DFT results

[r2SCAN+rVV10] trigonal Mg4Nb2O9(0001) on tetragonal SnO(001): work of separation = 0.378 J/m², shortest distance across = 3.01 Å, interface dipole = 0.400 eV
[r2SCAN+rVV10] P63/mmc Ta2GaC(0001) on P4/nmm WO3(001): shortest distance across = 1.98 Å, interface dipole = -0.829 eV
[r2SCAN+rVV10] orthorhombic ScGe(111) on monoclinic Y2GeO5(20-1) (remark: this method failed a lab check: work of separation): work of separation = 1.35 J/m²
[r2SCAN+rVV10] monoclinic Cu6Sn5(001) on monoclinic SrSiO3(100), lattice match 2 (remark: this method failed a lab check: work of separation): work of separation = 0.863 J/m²